DFT results

r2SCAN meta-GGA run on Y2Lu2As2SbBi (P2/m) finished: mean bond length at the Lu site for 6-fold coordination = 2.991 angstrom, mean bond length at the Y site for 6-fold coordination = 2.991 angstrom
r2SCAN meta-GGA run on Sc5LuSe4S4 (P-1) finished: mean bond length at the Lu site for 6-fold coordination = 2.691 angstrom